DFT results

potassium copper phosphate (Cmce); r2SCAN and HSE06; highest polar longitudinal optical phonon frequency 1206 cm-1
Ba2CeTaO6 (C2/m); r2SCAN+U; energy above the hull (EAH) 0.0 meV/atom; volumetric mass density 7.19 g/cm³